Simulation summary

1. InGaZnO4 with an amorphous structure, Ga atom (bonded to 5 O; 3.66 Å from the defect) at interstitial H (charge +1; as a hydroxyl; nearest metals Zn at 2.2 Å, In at 2.6 Å, Ga at 2.7 Å, In at 2.8 Å and Ga at 2.9 Å): r2SCAN (remark: such values missed their lab check; a learned potential made the glass) quadrupole coupling C_Q of ⁷¹Ga 18.5 MHz, field-gradient asymmetry η 0.09
2. amorphous In-Ga mixed oxide with a molar In-to-Ga ratio of 1:1, Ga atom (bonded to 5 O at 1.81 to 2.11 Å), defect-free, melt-quenched sample 4: r2SCAN with semicore states (remark: such values missed their lab check; a learned potential made the glass) quadrupole coupling C_Q of ⁷¹Ga -19.9 MHz
3. amorphous In-Ga mixed oxide with a molar In-to-Ga ratio of 1:2, Ga atom (bonded to 4 O; 3.92 Å from the defect) at interstitial H (charge -1; as H on metal; nearest metals In at 1.8 Å, In at 2.0 Å, Ga at 2.8 Å, In at 3.0 Å and In at 3.6 Å): LAK on r2SCAN geometries (remark: such values missed their lab check; a learned potential made the glass; usually not the lowest form at this charge; includes a lasting rearrangement of the glass) quadrupole coupling C_Q of ⁷¹Ga -9.6 MHz
4. amorphous In-Ga-Zn oxide (In:Ga:Zn = 5:1:3), Ga atom (bonded to 5 O; 4.00 Å from the defect) at an O vacancy (charge 0; the missing O was bonded to 1 Ga and 2 Zn; nearest metals Ga at 1.6 Å, Zn at 1.7 Å, Zn at 1.7 Å, Zn at 3.0 Å and Zn at 3.2 Å): HSE06 on r2SCAN geometries (remark: such values missed their lab check; a learned potential made the glass) quadrupole coupling C_Q of ⁷¹Ga -23.4 MHz
5. amorphous In-Ga mixed oxide with a molar In-to-Ga ratio of 1:5, Ga atom (bonded to 6 O at 1.88 to 2.07 Å), defect-free, melt-quenched sample 1: HSE06 on r2SCAN geometries (remark: such values missed their lab check; a learned potential made the glass) quadrupole coupling C_Q of ⁷¹Ga -10.0 MHz
6. amorphous indium gallium zinc oxide with an atomic ratio of In:Ga:Zn = 1:2:1, Ga atom (bonded to 4 O; 3.49 Å from the defect) at an O vacancy (charge +2; the missing O was bonded to 1 In and 2 Ga; nearest metals In at 1.8 Å, Ga at 1.9 Å, Ga at 2.2 Å, Ga at 3.5 Å and Zn at 3.7 Å): LAK on r2SCAN geometries (remark: such values missed their lab check; a learned potential made the glass; includes a lasting rearrangement of the glass) quadrupole coupling C_Q of ⁷¹Ga -21.1 MHz
7. amorphous indium gallium zinc oxide with an atomic ratio of In:Ga:Zn = 1:3:2, Ga atom (bonded to 4 O; 2.67 Å from the defect) at an O vacancy holding two H (charge 0; as two H on metals; the missing O was bonded to 2 Ga and 1 Zn; nearest metals Ga at 1.9 Å, Ga at 2.0 Å, Zn at 2.2 Å, Ga at 3.1 Å and Ga at 3.2 Å): LAK on r2SCAN geometries (remark: such values missed their lab check; a learned potential made the glass) quadrupole coupling C_Q of ⁷¹Ga 17.3 MHz
8. amorphous Ga-Zn mixed oxide with a molar Ga-to-Zn ratio of 5:1, Ga atom (bonded to 4 O; to 5 O without the defect; 3.00 Å from the defect) at interstitial H (charge -1; as H on metal; nearest metals Ga at 1.6 Å, Ga at 2.5 Å, Ga at 2.8 Å, Ga at 3.0 Å and Ga at 3.3 Å): r2SCAN (remark: such values missed their lab check; a learned potential made the glass; usually not the lowest form at this charge) quadrupole coupling C_Q of ⁷¹Ga 17.9 MHz, field-gradient asymmetry η 0.82
9. amorphous indium gallium zinc oxide with an atomic ratio of In:Ga:Zn = 4:2:3, Ga atom (bonded to 4 O at 1.81 to 1.86 Å), defect-free, melt-quenched sample 2: LAK on r2SCAN geometries (remark: such values missed their lab check; a learned potential made the glass) quadrupole coupling C_Q of ⁷¹Ga -14.0 MHz
10. amorphous indium gallium zinc oxide with an atomic ratio of In:Ga:Zn = 4:1:1, Ga atom (bonded to 4 O; 3.74 Å from the defect) at interstitial H (charge +1; as a hydroxyl; nearest metals Zn at 2.3 Å, In at 2.6 Å, Ga at 2.7 Å, In at 2.7 Å and In at 2.9 Å): HSE06 on r2SCAN geometries (remark: such values missed their lab check; a learned potential made the glass; includes a lasting rearrangement of the glass) quadrupole coupling C_Q of ⁷¹Ga -13.2 MHz
11. Ga2O3 with an amorphous structure, Ga atom (bonded to 5 O at 1.92 to 1.99 Å), defect-free, melt-quenched sample 3: HSE06 on r2SCAN geometries (remark: such values missed their lab check; a learned potential made the glass) quadrupole coupling C_Q of ⁷¹Ga 21.3 MHz
12. amorphous indium gallium zinc oxide with an atomic ratio of In:Ga:Zn = 1:3:6, Ga atom (neighbours O at 1.82, 1.84 and 1.85 Å; H at 1.70 Å; nearest metal Zn at 2.95 Å; 1.7 Å from the defect) at an O vacancy holding one H (charge +1; as H on metal; the missing O was bonded to 1 In, 1 Ga and 2 Zn; nearest metals Ga at 1.9 Å, Zn at 2.0 Å, Zn at 2.4 Å, In at 2.8 Å and Zn at 3.6 Å): r2SCAN (remark: such values missed their lab check; a learned potential made the glass) quadrupole coupling C_Q of ⁷¹Ga 25.3 MHz, field-gradient asymmetry η 0.16
13. amorphous In-Ga mixed oxide with a molar In-to-Ga ratio of 3:1, Ga atom (bonded to 5 O; to 4 O without the defect; 3.44 Å from the defect) at an O vacancy (charge +2; the missing O was bonded to 2 In and 2 Ga; nearest metals In at 2.2 Å, Ga at 2.4 Å, In at 2.5 Å, Ga at 2.6 Å and Ga at 3.4 Å): HSE06 on r2SCAN geometries (remark: such values missed their lab check; a learned potential made the glass; includes a lasting rearrangement of the glass; the sign means little, as η is near 1) quadrupole coupling C_Q of ⁷¹Ga -12.6 MHz
14. amorphous indium gallium zinc oxide with an atomic ratio of In:Ga:Zn = 2:2:1, Ga atom (bonded to 6 O; 3.16 Å from the defect) at interstitial H (charge +1; as a hydroxyl; nearest metals Ga at 2.4 Å, Zn at 2.6 Å, In at 2.7 Å, Ga at 2.8 Å and In at 2.9 Å): LAK on r2SCAN geometries (remark: such values missed their lab check; a learned potential made the glass) quadrupole coupling C_Q of ⁷¹Ga -3.1 MHz
15. amorphous In-Ga-Zn oxide (In:Ga:Zn = 1:1:2), Ga atom (bonded to 4 O at 1.83 to 1.89 Å), defect-free, quenched sample 2: LAK on r2SCAN geometries (remark: such values missed their lab check; a learned potential made the glass) quadrupole coupling C_Q of ⁷¹Ga 10.2 MHz
16. amorphous Ga-Zn mixed oxide with a molar Ga-to-Zn ratio of 1:1, Ga atom (bonded to 4 O at 1.83 to 1.86 Å), defect-free, melt-quenched sample 2: r2SCAN (remark: such values missed their lab check; a learned potential made the glass; the sign means little, as η is near 1) quadrupole coupling C_Q of ⁷¹Ga 12.4 MHz, field-gradient asymmetry η 0.99
17. amorphous In-Ga-Zn oxide (In:Ga:Zn = 2:1:1), Ga atom (bonded to 4 O; 2.73 Å from the defect) at an O vacancy (charge +2; the missing O was bonded to 2 In and 1 Zn; nearest metals In at 2.5 Å, In at 2.5 Å, Zn at 2.6 Å, Ga at 2.7 Å and Ga at 3.4 Å): HSE06 on r2SCAN geometries (remark: such values missed their lab check; a learned potential made the glass) quadrupole coupling C_Q of ⁷¹Ga 22.4 MHz
18. amorphous indium gallium zinc oxide with an atomic ratio of In:Ga:Zn = 2:3:1, Ga atom (with a share of the trapped electrons; neighbours O at 1.93, 1.95 and 1.99 Å; nearest metal Zn at 2.51 Å; 1.77 Å from the defect) at an O vacancy holding one H (charge -1; as H on metal; the missing O was bonded to 1 In, 2 Ga and 1 Zn; nearest metals Zn at 1.5 Å, Ga at 1.8 Å, Ga at 2.1 Å, Zn at 2.6 Å and In at 3.6 Å): HSE06 on r2SCAN geometries (remark: such values missed their lab check; a learned potential made the glass; metals trap two of the electrons, and in HSE06 such forms are almost never as stable as charge +1) quadrupole coupling C_Q of ⁷¹Ga -28.3 MHz, field-gradient asymmetry η 0.10
19. amorphous In-Ga-Zn oxide (In:Ga:Zn = 3:1:1), Ga atom (bonded to 4 O; 3.59 Å from the defect) at an O vacancy (charge 0; the missing O was bonded to 2 In and 2 Zn; nearest metals In at 1.7 Å, Zn at 2.1 Å, In at 2.2 Å, Zn at 2.6 Å and Ga at 3.2 Å): HSE06 on r2SCAN geometries (remark: such values missed their lab check; a learned potential made the glass) quadrupole coupling C_Q of ⁷¹Ga 12.7 MHz
20. amorphous indium gallium zinc oxide with an atomic ratio of In:Ga:Zn = 1:1:4, Ga atom (neighbours O at 1.80, 1.82 and 1.84 Å; H at 1.71 Å; nearest metal Zn at 2.89 Å; 1.71 Å from the defect) at an O vacancy holding one H (charge +1; as H on metal; the missing O was bonded to 1 Ga and 2 Zn; nearest metals Zn at 1.9 Å, Ga at 1.9 Å, Zn at 2.3 Å, Zn at 3.5 Å and In at 3.6 Å): HSE06 on r2SCAN geometries (remark: such values missed their lab check; a learned potential made the glass) quadrupole coupling C_Q of ⁷¹Ga -17.8 MHz, field-gradient asymmetry η 0.80
21. amorphous indium gallium zinc oxide with an atomic ratio of In:Ga:Zn = 3:2:1, Ga atom (bonded to 4 O at 1.81 to 1.88 Å) (the lower in coupling of 2 such), defect-free, melt-quenched sample 2: HSE06 on r2SCAN geometries (remark: such values missed their lab check; a learned potential made the glass) quadrupole coupling C_Q of ⁷¹Ga 12.3 MHz
22. amorphous Ga-Zn mixed oxide with a molar Ga-to-Zn ratio of 2:1, Ga atom (with a share of the trapped electrons; neighbours O at 1.91, 1.92 and 1.94 Å; nearest metal Ga at 2.40 Å; 2.02 Å from the defect) at an O vacancy holding one H (charge -1; as H on metal; the missing O was bonded to 2 Ga and 1 Zn; nearest metals Ga at 1.3 Å, Ga at 2.0 Å, Zn at 2.1 Å, Ga at 3.1 Å and Ga at 3.3 Å): LAK on r2SCAN geometries (remark: such values missed their lab check; a learned potential made the glass; metals trap two of the electrons, and in HSE06 such forms are almost never as stable as charge +1) quadrupole coupling C_Q of ⁷¹Ga -19.4 MHz, field-gradient asymmetry η 0.54